Simulation summary

CuHfSc2, (110)-cut slab, about 9 Å thick (on the ordered crystal's own axes), with Mn for the outermost Cu by DFT-HSE06 → computed bandgap 0.00 eV
SrTeF6 (No. 12) by r2SCAN+D3(BJ)+SOC → computed bandgap 4.45 eV
ordered Ga0.6Al0.4P (No. 44), (010) surface, 9.6 Å film by HSEsol → computed bandgap 1.62 eV
Ir5Ti4Sc (No. 123), (101) surface, 8.7 Å film by DFT-HSE06 → computed bandgap 0.00 eV